First-principles data

Compound	Space group	System	Method	ρ_DMFT(600 K) [μΩ-cm]	S (DMFT, 600 K) [μV K⁻¹]
Fe5Pd7	P4/mmm	double counting: fixed, bands: r2scan, kelvin: 600	r2SCAN+DMFT at 600 K with a fixed double counting, paramagnetic, with an assumed rate for phonons	105	-9.7